PbGe2O6 (P-31m) by r2SCAN => net magnetic moment 0.00 μB/atom
trigonal SrCo$_2$F$_6$ (P$\bar{3}$1m) by HSE06 (remark: the magnetic order is undecided) => net magnetic moment 0.67 μB/atom
tetragonal NaHf$_4$Cu$_2$Si$_4$P$_2$Se$_2$Cl (I4/mmm) by r2SCAN+rVV10 => net magnetic moment 0.00 μB/atom
tetragonal FeB$_7$As$_8$O$_{32}$ (I$\bar{4}$) by r2SCAN+U (remark: the magnetic order is undecided) => net magnetic moment 0.10 μB/atom
monoclinic HgIn$_{15}$O$_{24}$ (P2/c) by r2SCAN (remark: the magnetic order is undecided) => net magnetic moment 0.03 μB/atom
orthorhombic Cu$_2$CoSiO$_4$ (Pmn2$_1$) by r2SCAN+U => net magnetic moment 0.00 μB/atom
patronite VS4 (C2/c) by r2SCAN+rVV10 => net magnetic moment 0.00 μB/atom
tetragonal Be$_5$O$_4$Te (P$\bar{4}$2$_1$m) by r2SCAN => net magnetic moment 0.00 μB/atom
orthorhombic Cu$_2$PdAuO$_4$ (Pnnm) by r2SCAN (remark: the magnetic order is undecided) => net magnetic moment 0.00 μB/atom
orthorhombic AgTaS$_3$ (Cmcm) by r2SCAN+rVV10 => net magnetic moment 0.00 μB/atom
tetragonal KNaNd$_4$Co$_4$Si$_4$ (P4mm) by r2SCAN+rVV10 (remark: 4f moments left out) => net magnetic moment 0.00 μB/atom
monoclinic NaDyMgSe$_3$ (P2$_1$/c) by r2SCAN (remark: 4f moments left out) => net magnetic moment 0.00 μB/atom
orthorhombic BeCN$_2$ (Pmma) by r2SCAN => net magnetic moment 0.00 μB/atom
tetragonal Ta$_4$Nb$_4$NiBeSi$_2$ (P4) by r2SCAN => net magnetic moment 0.00 μB/atom
orthorhombic CsNbTe$_3$ (C222$_1$) by r2SCAN+rVV10 => net magnetic moment 0.00 μB/atom
zeta-Fe2N-type ditungsten carbide by r2SCAN => net magnetic moment 0.00 μB/atom
trigonal InSb$_2$Se$_3$S$_3$ (P$\bar{3}$m1) by r2SCAN+rVV10 => net magnetic moment 0.00 μB/atom
tetragonal SrAcAlTiO$_6$ (P4$_2$/mmc) by r2SCAN => net magnetic moment 0.00 μB/atom
monoclinic LiAlSi$_2$N$_4$ (Pc) by r2SCAN+rVV10 => net magnetic moment 0.00 μB/atom
rhombohedral Ca$_2$HfTiO$_6$ (R3) by r2SCAN => net magnetic moment 0.00 μB/atom
La2VO5 (Pnma) by HSE06 (remark: the magnetic order is undecided) => net magnetic moment 0.00 μB/atom
trigonal Ta$_{14}$HgGa$_3$SnC$_{10}$ (P3m1) by r2SCAN => net magnetic moment 0.00 μB/atom
Tm6Ni3Zn2 (I4/mmm) by r2SCAN (remark: 4f moments left out) => net magnetic moment 0.00 μB/atom
hexagonal Tl$_2$OsO$_5$ (P6$_3$/m) by PBEsol => net magnetic moment 0.00 μB/atom